Calculated properties

[RPBE] Ni at the Σ5(001) twist GB in fcc Cu, 1.56 solute atoms per nm² (remark: the same calculation in r2SCAN missed its lab check; the solute's site lies off the boundary plane): minimum segregation energy over all sites, relative to the most stable bulk Cu site (negative if bound) = 0.01 eV
[harmonic transition-state theory on rev-vdW-DF2] NiCl2* → NiCl* + Cl* over Ni-terminated δ-phase Ni2Si(100) (setting b < a < c) carrying 22.9 Ni atoms nm⁻², 1.05 nm² cell (remark: this method missed its lab check on clean surfaces' barriers; no saddle was found on the path): log10 of the reverse rate coefficient in s⁻¹ per surface site at 300 °C, for unit coverages of the reacting species = 11.6, log10 of the reactive uptake coefficient per gas-surface collision at T = 300 °C = 0.0
[optB88-vdW//rev-vdW-DF2] AlH(CH3)2* → Al(CH3)2* + H* on Al-terminated θ-CuAl2(001) with 9.6 Cl/nm² preadsorbed, 1.46 nm² cell (remark: the same calculation in rev-vdW-DF2 missed its lab check on clean surfaces' barriers; the surface itself rearranges; the layer rearranges into a higher form than its reference, and a lower one may exist; the layer has a lower arrangement that the search missed; may include a further rebuilding of the surface): energy barrier for the surface reaction from the adsorbed initial state = 0.28 eV
[PBEsol with a finer k-mesh on r2SCAN+rVV10 geometries] a shorted capacitor of polar (Pca21) HfO2 (001) between Ir(110) electrodes, 8 cation planes thick, fcc Ir strained to fit the film, abrupt single-domain model, polarization counted from cubic fluorite, polarized from bottom to top, with one O moved from the film's outermost layer into the electrode at the bottom interface, one per 79 Å², neutral cell (remark: the same calculation in r2SCAN+rVV10 missed its lab check): film-to-electrode O transfer energy ΔE = 4.66 eV
[ωB97M-V with measured sublimation enthalpies] reaction 3 WOF4(g) + 3/2 CH3CH(CH3)OH(g) → W(s) + 2 WF6(g) + 9/2 CO(g) + 6 H2(g) (remark: this method missed its lab check): reaction enthalpy at 298 K = 7.02 eV
[r2SCAN+rVV10] clean Si(001)-2×1, calculated in a cell of four dimers, neutral C atom on Si's site, 1.18 nm² cell (remark: this method missed its lab check): E_seg from layer 9 to layer 2, negative if favourable = -0.24 eV
[LAK ΔSCF on r2SCAN geometries] a-In–Ga–Zn–O with cation ratio In:Ga:Zn = 1:4:1, metal with a share of the trapped electrons at an O vacancy (charge 0) (remark: not checked against measurements; a learned potential made the glass; some sites include a lasting rearrangement of the glass): average Zn 2p binding energy shift for 4 sites occupied by Zn, with respect to the Zn average in the defect-free film = 0.14 eV, minimum Zn 2p core-level binding-energy shift over 4 Zn sites (relative to the Zn mean in the defect-free film) = -0.37 eV, Zn 2p core-level binding energy shift relative to the Zn average in the defect-free film (maximum over 4 sites where the atom is Zn) = 0.48 eV, intersite spread in the chemical shift of the Zn 2p photoelectron binding energy (1σ, restricted to the 4 sites where that atom is Zn) = 0.40 eV
[HSE06//r2SCAN+rVV10] GaN(0001), with three F for every four top Ga atoms, after adsorbing 3.8 HF per nm², removal of one surface atom as NH3(g), 1.05 nm² cell (remark: not checked against measurements; a rebuilt layer, which a real surface needn't reach; an upper bound; the polar slab has an unscreened field): energy of removal at the most favourable site found, using surface ligands where any are needed = 1.99 eV
[r2SCAN+rVV10 + transition-state theory with a kT/h prefactor] normal Si–O bond near the interface of SiO2 with the polar faces of Al0.25Ga0.75N, 1.6 Å into the amorphous SiO2 from interface 1, the metal face, (0001), of Al0.25Ga0.75N against SiO2, total charge 0, reaction: Si-O + HF → Si-F + H-O (remark: one path at one site in one model; may include a change elsewhere in the stack; not checked against measurements): base-10 logarithm of the zero-point-corrected forward rate in s⁻¹ at 125 °C = -8.0, base-10 logarithm of the zero-point-corrected forward rate in s⁻¹ at 400 °C = 0.8, log10(k_rev/s⁻¹) with zero-point energy correction at 125 °C = -21.1, log10(k_rev/s⁻¹) with zero-point energy correction at 400 °C = -7.0
[r2SCAN+rVV10] Pca2₁ HfO2 with 6.25% Gd on cation sites, compensated by vacancies on 1.56% of O sites, (001) film at -1% biaxial strain, one quasi-random Hf30Gd2O63 cell, uniform polarization reversal through the tetragonal structure (remark: the tetragonal structure is distorted; 4f levels left out): transition-state volume per cation = 33.16 Å3, theoretical energy band gap (at the transition state) = 4.16 eV
[rev-vdW-DF2] Ir(CH2CHCHCH2)Cp adsorbed on Ir(111) precovered with 7.4 O per nm², 1.61 nm² cell: shortest C–Ir bond length between adsorbate and surface = 2.11 Å, length of the longest Ir-C bond within the adsorbed species = 2.39 Å, Ir–H bond length in the adsorbate = 1.83 Å, C–H bond length in the adsorbate = 1.24 Å, d_max(C-C) within the adsorbate = 1.48 Å
[r²SCAN] InAs in F-43m, under a constant hydrostatic pressure of 8 GPa, in tension along [100], other stresses relaxed, stress and strain counted from the hydrostatic state (remark: past the first instability in r2SCAN): enthalpy change ΔH at a tensile strain of 32.5% = 472.5 meV per atom
[PBEsol] In-doped wurtzite Zn0.67Mg0.33O with In on 4.17% of cation sites and charge-compensating vacancies on 2.08% of cation sites, stress-free, one quasi-random Zn29Mg16In2O48 cell (remark: the same calculation in HSE06 missed its lab check): theoretical energy band gap (counting any defect levels) = 1.11 eV
[LAK on r2SCAN geometries] amorphous indium gallium oxide with an atomic In:Ga ratio of 1:5, O atom (neighbours Ga at 1.93 Å (which has 5 O), Ga at 1.95 Å (5 O), In at 2.08 Å (5 O), Ga at 2.29 Å (5 O); 2.43 Å from the defect) at interstitial H (charge -1; as H on metal; nearest metals Ga at 1.5 Å, In at 2.2 Å, Ga at 2.7 Å, Ga at 3.1 Å and Ga at 3.2 Å) (remark: such values missed their lab check; a learned potential made the glass; usually not the lowest form at this charge): NQCC C_Q for ¹⁷O = 2.74 MHz, quadrupole asymmetry parameter η = 0.78
[PBE0-D3(BJ) on r2SCAN+rVV10 geometries] amorphous SnO2, reaction Sn-O + NH3 → Sn-NH2 + H-O of one molecule with one Sn-O bond, at one 2.01 Å bond picked for a low transition state, with the attacked Sn bonded to 6 O, and the leaving O to 3 Sn at angles of 132° and 138° to the bond (remark: barely checked against measurements; a learned potential made the glass; other bonds change too; probably about 0.2 eV too low, to judge by coupled cluster on molecules; the search is unsure in glasses with a metal; the attacked bond doesn't fully break): ΔE‡ (relative to the separated gas molecule and glass) = -0.25 eV
[PBEsol ΔSCF on r2SCAN geometries] B1 MgO, F_O–B_Mg center, charge +2, atom: O with 1 B at 1.41 Å and 4 Mg at 2.19 to 2.24 Å, 1.4 Å from the defect (remark: such values missed their lab check): ΔBE(O 1s) vs. defect-free bulk = 2.64 eV